## trigonal Ti2TaWN4 [P3m1, No. 156], +1.5% (0001) biaxial strain
DFT-PBEsol results
ε⊥ (normal to the (0001) plane): -0.489 %

## rhombohedral In5Ga2PAs6 [R3m, No. 160], +0.75% (0001) biaxial strain
DFT-PBEsol results
ε⊥ (normal to the (0001) plane): -0.426 %

## trigonal Ga7AlP8 [P3m1, No. 156], -3% (0001) biaxial strain
DFT-PBEsol results
ε⊥ (normal to the (0001) plane): 1.285 %

## hexagonal SiC [P63mc, No. 186], -0.8% (0001) biaxial strain
DFT-PBE results
ε⊥ (normal to the (0001) plane): 0.155 %

## Ti3C2Si MAX phase, -1.5% (0001) biaxial strain
DFT-PBE results
ε⊥ (normal to the (0001) plane): 0.840 %

## trigonal PbGe2SnTe5 [P3m1, No. 156], +3% (0001) biaxial strain
rev-vdW-DF2 results
ε⊥ (normal to the (0001) plane): -4.020 %

## hexagonal TaMoS4 [P-6m2, No. 187], +1.2% (0001) biaxial strain
PBE+D3(BJ) results
ε⊥ (normal to the (0001) plane): -0.261 %

## GaAlO3 [R32], +0.5% biaxial strain in the (0001) plane
DFT-PBEsol results
ε⊥ (normal to the (0001) plane): -0.317 %